Computed values

compound	system	method	remark	5-cell median of log₁₀ permeability at 25 °C in the dilute limit, with permeability in mol·m/(m²·s·Pa)	5-cell median of log₁₀ permeability at 200 °C in the dilute limit, with permeability in mol·m/(m²·s·Pa)	5-cell median of log₁₀ permeability at 400 °C in the dilute limit, with permeability in mol·m/(m²·s·Pa)
a-GeSe2	one CO molecule	transition-state theory on r2SCAN+rVV10	not checked against measurements; a learned potential made the glass; uncertain by an order of magnitude or more; a real film may be far more permeable; in some cells a lower path may be missing, or one of the path's saddles is unconfirmed, so the barrier may be too low, or what the saddle joins is unconfirmed, or the top is approximate, as no saddle converged	-24.3	-20.8	-19.0